r²SCAN+rVV10 predicts that a surface Al atom (bonded to H and 6 Al; 0.3 Å above the adsorbate-free surface's top heavy atom) beside the adsorbed product of the step SiH3* → SiH2* + H* (earlier: SiH4 dissociates at its bond to H) on clean Al(111) surface (coverage 0.91 × 10¹⁴ cm⁻²) (remark: the product may have lower forms) has a bond length Al-H of 1.62 Å, a shortest bond length Al-Al of 2.82 Å and a longest bond length Al-Al of 2.86 Å.